* KRb3Pt2H4 [P-4m2], under uniaxial strain of -0.8% in the [100] direction: WC energy relative to the unstrained structure 0.153 meV atom⁻¹, stress along the uniaxial loading direction (positive for tension) -0.249 GPa
* ordered SnS1.5Se0.5 [C2/m]: HSE06+D3(BJ) calculated minimum vertical band gap 1.521 eV
* MgZn7Si4 [P-43m]: HSE06 hybrid DFT V/N 18 Å³/atom
* Sr3Zn2P4 [C2/m]: GGA-PBEsol arithmetic mean of the Voigt and Reuss shear moduli 38.44 GPa, VRH-averaged elastic modulus E 94.83 GPa, Poisson's ratio (Voigt–Reuss–Hill average) 0.233, longitudinal acoustic velocity (polycrystalline average) 5.057 km s⁻¹, S-wave velocity of the polycrystalline material 2.982 km s⁻¹, ΘD (elastic) 350.6 K
* LiYAuGa [F-43m]: r2SCAN meta-GGA electronic DOS in a window of about ±0.2 eV centered on the Fermi energy 0.488 states/eV per atom
* SnCd3SeTe3 [R3m]: GGA-PBEsol lowest ω_opt(Γ) (< 0 if imaginary) 26.16 1/cm
* AlPOTe2Se [P1]: mBEEF formation enthalpy -0.8 eV/atom
* Cd4HgS3Te2 [R3m]: r2SCAN meta-GGA length of lattice vector a 4.352 Å, lattice parameter c 53.41 Å, density 5.696 g cm⁻³, mean distance to the closest neighbouring atom 2.626 Å, minimum first-shell coordination distance d_min of S 2.533 Å, longest S bond length in the first coordination shell 2.617 Å
* MgHf2Sn [P4/mmm]: HSE06 hybrid DFT calculated energy gap 0.0 eV
* TaPd2 [Immm], under uniaxial strain of -1.5% in the [001] direction: PET-OMat-S (machine-learned potential) (remark: without LO-TO splitting) ω_max(Γ) 204 1/cm
* YRhTe [F-43m]: GGA-PBEsol hole conductivity effective mass (directional harmonic mean) 0.150 m0, arithmetic mean of the Voigt and Reuss shear moduli 50.88 GPa, VRH-averaged elastic modulus E 132.4 GPa, elastic stiffness constant C11 184.2 GPa, elastic stiffness constant C12 74.21 GPa
* LaAgCdSb2 [P3m1], under 4 GPa pressure: r2SCAN meta-GGA lowest ω_opt(Γ) (< 0 if imaginary) 47.34 1/cm